DFT results

- a-In-Ga-O (cation ratio In:Ga = 1:1), O atom (neighbours In at 2.11 Å (which has 5 O), In at 2.21 Å (5 O), In at 2.21 Å (6 O), In at 2.34 Å (7 O); 2.97 Å from the defect) at an O vacancy holding two H (charge +1; as H2; the missing O was bonded to 1 In and 2 Ga; nearest metals Ga at 1.8 Å, In at 2.1 Å, Ga at 3.0 Å, Ga at 3.0 Å and Ga at 3.2 Å): HSE06 on r2SCAN geometries (remark: not checked against measurements; a learned potential made the glass; it may ionize in a larger cell; this form is never the stable one in HSE06) isotropic ¹⁷O hyperfine constant a_iso -90.0 MHz, ¹⁷O hyperfine principal value (smallest in magnitude) -76.0 MHz, intermediate-magnitude ¹⁷O A-tensor principal component -77.0 MHz, oxygen-17 principal hyperfine parameter A of largest magnitude -118 MHz
- beta-Si3N4 (space group P63/m), vacancy of N, in its lowest form at each charge: r2SCAN (remark: not checked against measurements) Ω_rel for q = -1 with E_F at the valence-band maximum -2.6 Å^3, relaxation volume for q = -1, E_F at the CBM -4.9 Å^3, dE_f/dε_∥ ((001) biaxial strain, tension positive, charge state -1, E_F = E_VBM) 283 meV/%, minimum ∂E_form/∂ε over orientations, uniaxial tension along [100] with lateral relaxation, charge state -1, Fermi level at E_v 17 meV/%, maximum strain derivative of the defect formation energy over orientations, uniaxial tension along [100], charge state -1, Fermi level at the VBM 148 meV/%
- amorphous HfO₂ surface with an OH density of 6.7 nm⁻², reaction O-H* + Ru(EtCp)2 → O-Ru(EtCp)* + EtCpH (Ru(EtCp)2 = bis(ethylcyclopentadienyl)ruthenium) at a full inhibitor layer of (dimethylamino)trimethylsilane (bound by SiMe3(NMe2) + H* → SiC3H9* + C2H7N; 2.5 per nm²), 10 Pa gas pressure, 1.19 nm² cell: transition-state theory on ωB97M-V//r2SCAN+rVV10 (remark: not checked against measurements; an unconfirmed saddle; one patch of a glass that a learned potential made; with estimated vibrations) log10 of the net rate per site in s⁻¹ at 150 °C, ignoring competing reactions -29.3, log10 of the net rate per site in s⁻¹ at 250 °C, ignoring competing reactions -24.1, log10 of the net rate per site in s⁻¹ at 350 °C, ignoring competing reactions -20.5
- H-terminated Si(001)-(2×1) with a single Sn atom as the dimer partner of the first atom, reaction H* + H* → H2(g) (recombinative desorption) at neighbouring atoms of two dimers in one row (Si-H and Si-H), A = 2.36 nm² per surface cell: r2SCAN+rVV10 (remark: this method missed its lab check on barriers) forward activation energy 2.35 eV, reverse activation energy from the adsorbed products 0.07 eV, E_a,overall incl. desorption (largest energy increase from any state to a later one) 2.35 eV
- rutile GeO₂ (space group P4₂/mnm), Na interstitial migration, path: the lowest for long-range travel along one line, charge +1: r2SCAN (remark: not checked against measurements) migration barrier 0.24 eV, activation volume for migration (positive when the barrier increases with pressure) 0.8 Å^3, biaxial strain sensitivity of the activation energy for migration, (001) plane, tension positive -39 meV/%, strain derivative of the migration barrier for uniaxial stress along [100] (tensile strain positive) -10 meV/%
- non-crystalline Ga₂O₃, O atom (bonded to 3 Ga at 1.82 to 2.00 Å), melt-quench model no. 3, without defects: r2SCAN (remark: such values missed their lab check; a learned potential made the glass) C_Q(¹⁷O) 5.98 MHz, asymmetry η_Q of the quadrupole coupling tensor 0.30
- the first transition state in the aqueous cleavage of the Si-O bond of Si(OSi(OH)3)2F-OSi(OH)3 (a cluster model of SiO2) by water, 3 further explicit waters, in pure water, associative path; at this point: Si-O forms: B3LYP-D4/C-PCM length of the Si–O bond to the leaving group 1.654 angstrom, imaginary frequency magnitude 119 cm⁻¹, incipient Si–O bond length 2.291 angstrom, angle between the forming bond and the leaving-group bond 177 degrees
- low quartz (SiO₂), substitutional Ge on the Si site (Ge(Si)), total magnetic moment 0 μB for q = 0 and 1 μB for q = -1: r2SCAN (remark: the same atoms are lower as another defect) mass-weighted lattice relaxation ΔQ between the 0 and -1 charge states 5.44 amu^½ Å, largest atomic displacement between the 0 and -1 charge states 0.74 angstrom
- H-terminated Si(111) (one H per top Si atom) with 0.9 HF per nm² adsorbed, surface area of 1.15 nm² per cell: r2SCAN+rVV10 (remark: a rebuilt layer, which a real surface needn't reach) average Bader charge, before surface modification, on surface Si atoms that receive 1 added F -0.01 e, mean net atomic charge (Bader) after modification, surface Si with 1 added F neighbours 0.83 e, mean d(Si–Si) of intact back bonds, pre-modification, surface Si receiving 1 added F 2.346 angstrom, d_bb(Si–Si), mean over intact back bonds, after modification, surface Si bonded to 1 added F 2.383 angstrom
- single Ru atom on free-standing monolayer 1H-WS₂ with a single W vacancy: RPBE on r2SCAN+rVV10 geometries (remark: not checked against measurements; a trap on the path costs more to leave; leaving the opening costs more) through-plane migration barrier across the sheet from the landing site 0.17 eV
- polar Pca2₁ ZrO₂ with cation-site fractions of 3.12% Zn and 3.12% Mo, fully relaxed, single Zr₃₀ZnMoO₆₄ SQS: PBEsol (remark: not checked against measurements) lattice parameter a 5.254 angstrom, b-axis length 5.042 angstrom, c 5.066 angstrom
- hafnium nickel germanide HfNiGe (space group Pnma), r²SCAN geometry, b < a < c setting: PBEsol + Boltzmann transport with a constant relaxation time (remark: the same calculation in r2SCAN missed its lab check on Hall coefficients for a constant mean free path; so anisotropic that a polycrystal's value can lie far from the mean) normal Hall coefficient at 295 K (low field along a, negative for n-type conduction) -124 ×10⁻¹⁰ m³/C, weak-field ordinary Hall coefficient at 295 K with the magnetic field along the b axis 20.8 ×10⁻¹⁰ m³/C, normal Hall coefficient at 295 K in a weak magnetic field parallel to c (negative for n-type conduction) 97.2 ×10⁻¹⁰ m³/C, ordinary R_H at 295 K (low-field limit, directional average, negative if electron-like) -1.88 ×10⁻¹⁰ m³/C
- bixbyite In₂O₃, H interstitial defect complexed with substitutional C on the O site (Hᵢ–C(O)), charge +1, atom: In with 1 C at 2.09 Å and 5 O at 2.11 to 2.57 Å, 2.1 Å from the defect: HSE06 ΔSCF on r2SCAN geometries (remark: such values missed their lab check, which had only other elements) indium 3d core-electron binding energy minus its value at the same site in the defect-free lattice 0.01 eV, In 3d core-level binding energy shift relative to the average over In sites in the perfect crystal 0.03 eV
- amorphous Al₂O₃ surface with an OH density of 7.2 nm⁻², reaction Mo(CO)6 → Mo(CO)5* + CO at a full inhibitor layer of benzenethiol (bound by PhSH + OH* → C6H5S* + H2O; 2.7 per nm²), A = 1.11 nm² per cell: r2SCAN+rVV10 (remark: not checked against measurements; one patch of a glass that a learned potential made; the slab has a lower form) ΔE_rxn (separated reactants → adsorbed products) 1.41 eV, reaction energy from the separated reactants to the separated products 1.18 eV
- bare amorphous InGaZnO4, surface Ga atom (bonded to 3 O, and to C of the adsorbate; 1.0 Å below the adsorbate-free surface's top heavy atom) beside reacted AlEt3 (split into C4H10Al (on O) and C2H5 (on Ga)), coverage 0.86 per nm²: PBEsol ΔSCF on r2SCAN+rVV10 geometries (remark: its lab check passed, but had no case like this; one small patch, and a learned potential made the glass; its calibration, in a metal, may not carry over; other products may be lower) Ga 2p3/2 core ionization energy (relative to the vacuum level of the surface with no adsorbate, calibrated using one experimental peak) 1122.92 eV
- substitutional Y_Hf defect at the (010) 180° domain wall of Pca2_1 HfO₂, with the tetragonal pattern kept and the polar layers in register, at -1% biaxial strain across the polar axis, charge -1, defect at (0, 0, 0) of the non-polar parent's cell, one defect per 53 Å² of wall, wall moving with oxygen staying in its cation tetrahedron: r2SCAN on r2SCAN+rVV10 geometries (remark: not checked against measurements) domain-wall motion barrier without the defect, for the same wall area 0.235 eV
- a-Ga-Zn-O (cation ratio Ga:Zn = 1:1), Ga atom (neighbours O at 1.84, 1.85, 1.89 and 1.92 Å; nearest metal Ga at 3.14 Å; 4.67 Å from the defect) at an O vacancy (charge +1; the missing O was bonded to 2 Ga and 1 Zn; nearest metals Ga at 1.9 Å, Zn at 1.9 Å, Ga at 2.5 Å, Zn at 3.0 Å and Ga at 3.4 Å): r2SCAN (remark: not checked against measurements; a learned potential made the glass; this method's Ga and In couplings were 30 to 70% too small in two measured radicals; the isotropic part lacks core polarization; this form is never the stable one in HSE06) Ga-69 isotropic HFCC 23.0 MHz, ⁶⁹Ga principal hyperfine coupling (smallest in magnitude) 21.0 MHz, intermediate-magnitude ⁶⁹Ga A-tensor principal component 21.1 MHz, ⁶⁹Ga hyperfine principal value (largest in magnitude) 26.9 MHz
- reaction H₂O* + I* → HI* + OH* on Al-terminated Al₃Ti(110): optB88-vdW//rev-vdW-DF2 (remark: the same calculation in rev-vdW-DF2 missed its lab check; a lower minimum lies just before the saddle) activation energy relative to the separately adsorbed reactants 0.58 eV
- tetragonal (P42/nmc) phase of ZrO₂ doped with Tm on 12.5% of cation sites, with 3.12% of the O sites vacant for charge compensation, fully relaxed, single Zr₂₈Tm₄O₆₂ SQS: LDA (remark: the same calculation in r2SCAN+rVV10 missed its lab check) one third of the trace of the static dielectric tensor at fixed strain 32.8, lowest principal static dielectric constant at constant strain 27.2, intermediate principal clamped static permittivity ε^S 34.0, largest principal static ε_r at constant strain 37.3
- CuAu-ordered Ga₀.₅Al₀.₅As, substitutional W on the Al site (W(Al)), chemically ordered alloy: HSE06 minimum W–As interatomic distance in charge state -1 2.42 angstrom, off-centre displacement of the W atom at charge -1 0.04 angstrom
- Ru(0001) at a terrace loading of 4.0 F/nm², etch step *RuF4 + *F → RuF5(g) (the Ru is an adatom, and takes F from the terrace), surface area of 1.01 nm² per cell: rev-vdW-DF2//r2SCAN+rVV10 (remark: not checked against measurements; the open-shell product is less sure) desorption energy of the volatile product 4.23 eV, product desorption energy from the most stable adsorption geometry found 4.30 eV
- one Ru atom on free-standing monolayer 1T-HfS2 with two S vacancies, one in each face and as close as they can be: HSE06+rVV10 on r2SCAN+rVV10 geometries (remark: not checked against measurements; leaving the opening costs more) through-plane migration barrier across the sheet from the landing site 1.74 eV
- gaseous Ir(CO)2(NO), name: dicarbonyl(nitrosyl)iridium: ωB97X-D3(BJ) energy of zero-point vibrations 0.651 eV, lowest harmonic wavenumber ν̃_min 33 cm⁻¹, highest harmonic frequency ω_max 2189 cm⁻¹
- neutral Li atom interacting with a neutral Ru atom in vacuum, lowest-lying state found, measured from the free-atom dissociation limit: scalar-relativistic ωB97M-V (remark: not checked against measurements) potential energy of interaction with the atoms 0.35 Å apart 802.9 eV, potential energy of interaction with the atoms 0.4 Å apart 565.5 eV, potential energy of interaction with the atoms 0.45 Å apart 405.7 eV, potential energy of interaction with the atoms 0.5 Å apart 296.8 eV, potential energy of interaction with the atoms 0.6 Å apart 167.9 eV, potential energy of interaction with the atoms 0.7 Å apart 100.1 eV